Calculations on C₁₄H₄S₁₂ (P2₁, monoclinic) (-2.4% uniaxial strain along [100], other dimensions held) with HSE06+D3 (remark: doubtful: the k-points may have missed a band edge, or a crossing of bands) yield a theoretical energy gap of 2.2 eV.
With SevenNet-l3i5 (machine-learned potential), we obtain for BiCoLa₂Ca (Imma, orthorhombic) (+1% biaxial strain in the (001) plane) an atomic volume of 32 Å3/atom.